Within PBEsol, neutral Va_Te (next to 1 Mn and 2 Ti) in a sheet of Ti₂MnTe₆ (titanium manganese telluride) (27-atom host supercell) (remark: doubtful) is found to have a net spin moment of the cell of 7.78 μB. Within r2SCAN+rVV10, Al substituting for Ge in La2NiGeO6 (C2/m) (1 in 4) (remark: not the ground state) is found to have a net spin moment of the cell of 7 μB and a largest spin moment on one atom of 1.604 μB. Bi_Sr in BaSr₂Sc₂O₆ (barium strontium scandium oxide) (I4/mmm, tetragonal) (1/6 substitution) was studied in r2SCAN (remark: doubtful), where its net spin moment of the cell equals 0.125 μB and its largest spin moment on one atom equals 0.004 μB. Within vdW-DF-cx, Te_Cu in chalcopyrite CuAlSe₂ (I4̄2d, tetragonal) (1/8 substitution) (remark: doubtful) is found to have a net spin moment of the cell of 0.326 μB and a largest spin moment on one atom of 0.120 μB. Zn₂₅Fe₂Se₂₇ (zinc iron selenide) (R3m, rhombohedral) (distant pair) was studied in GAM, where its net spin moment of the cell equals 8 μB and its largest spin moment on one atom equals 3.351 μB. Within r2SCAN, neutral Va_Co (14-fold site) in intermetallic Ru₂Co₂PtAl₅ (P4mm, tetragonal) (40-atom host supercell) (remark: doubtful) is found to have a net spin moment of the cell of 2.922 μB and a largest spin moment on one atom of 0.819 μB. Bi_Se (site 1 of 2) in HfZr₃S₆Se₂ (Cm, monoclinic) (12.5% Bi substitution) was studied in r2SCAN+rVV10 (remark: doubtful: the moment doesn't fit the electron count, so bands are partly filled on this k-mesh), where its net spin moment of the cell equals 0.667 μB and its largest spin moment on one atom equals 0.227 μB. Fe substituting for Ga (site 3 of 5) in Ga7BAs4Sb4 (Amm2) (1 in 14) was studied in r2SCAN (remark: doubtful: the moment doesn't fit the electron count, so bands are partly filled on this k-mesh), where its net spin moment of the cell equals 3.593 μB and its largest spin moment on one atom equals 3.203 μB. Within rVV10, Nb_Ge in α-GeSe (12.5% Nb substitution) (remark: doubtful: the moment doesn't fit the electron count, so bands are partly filled on this k-mesh) is found to have a net spin moment of the cell of 0.626 μB and a largest spin moment on one atom of 0.397 μB. Within LDA, neutral Va_Sb (site 4 of 5) in In₂Al₆As₃Sb₅ (R3m, rhombohedral) (48-atom host supercell) (remark: doubtful) is found to have a net spin moment of the cell of 0.000 μB and a largest spin moment on one atom of 0.000 μB. Neutral Va_N (site 1 of 5) in AlN (aluminum nitride) (R3m, rhombohedral) (70-atom host supercell) was studied in PBEsol, where its net spin moment of the cell equals 1 μB and its largest spin moment on one atom equals 0.059 μB. A neutral Th-on-Ba antisite in BaThP2O8 (C2/c) (48-atom cell) was studied in PBEsol, where its net spin moment of the cell equals 2 μB and its largest spin moment on one atom equals 0.762 μB. Within r2SCAN, Mg substituting for P in a sheet of AgP2VS6 (1 in 4) (remark: not the ground state) is found to have a net spin moment of the cell of 2.998 μB and a largest spin moment on one atom of 1.677 μB. Within r2SCAN+D3(BJ), Hg_Ga (site 2 of 4) in ordered GaSe₀.₅S₀.₅ (P6̄m2, hexagonal) (1/24 substitution) (remark: doubtful) is found to have a net spin moment of the cell of 0.125 μB and a largest spin moment on one atom of 0.012 μB. Within r2SCAN, In substituting for Co in Mn2CoAl (F-43m) (1 in 8) (remark: doubtful: the moment doesn't fit the electron count, so bands are partly filled on this k-mesh) is found to have a net spin moment of the cell of 61.33 μB and a largest spin moment on one atom of 3.842 μB. Neutral Va_Ga in intermetallic MnCoGa₂ (P4/mmm, tetragonal) (32-atom host supercell) was studied in BEEF-vdW (remark: doubtful), where its net spin moment of the cell equals 19.38 μB. Ni substituting for Li in CsLi2BiBr6 (R-3) (1 in 6) was studied in PBEsol, where its net spin moment of the cell equals 1 μB and its largest spin moment on one atom equals 0.941 μB. Within r2SCAN, Ni_Ag (5-fold site) in Ag₂HPO₄ (P3₁12, trigonal) (1/6 substitution) (remark: doubtful: the moment doesn't fit the electron count, so bands are partly filled on this k-mesh) is found to have a net spin moment of the cell of 1.875 μB and a largest spin moment on one atom of 1.666 μB. Within PBEsol, Sn_W in χ-WCo₃ (1/6 substitution) (remark: doubtful) is found to have a net spin moment of the cell of 1.602 μB and a largest spin moment on one atom of 0.126 μB. Neutral Hᵢ in Rb₂PdH₆ (rubidium palladium hydride) (Fm3̄m, cubic) (36-atom host supercell) was studied in PBEsol, where its net spin moment of the cell equals 1 μB and its largest spin moment on one atom equals 0.168 μB. Within r2SCAN+rVV10, neutral Va_Sc in ScCrS₃ (scandium chromium sulfide) (R3̄, rhombohedral) (30-atom host supercell) is found to have a net spin moment of the cell of 15 μB and a largest spin moment on one atom of 2.858 μB. Within r2SCAN+rVV10, a neutral O vacancy (site 2 of 3) in Co3Se4O10Cl2 (C2/m) (38-atom cell) is found to have a net spin moment of the cell of 18 μB and a largest spin moment on one atom of 2.636 μB. A neutral Co interstitial in Rb2CoSe2 (Ibam) (30-atom cell) was studied in r2SCAN (remark: not the ground state), where its net spin moment of the cell equals 19 μB and its largest spin moment on one atom equals 2.443 μB. Cd_Cu (6-fold site) in CuFeSe₂ (copper iron selenide) (P4̄2m, tetragonal) (1/8 substitution) was studied in N12 (remark: doubtful), where its net spin moment of the cell equals 0.000 μB and its largest spin moment on one atom equals 2.894 μB.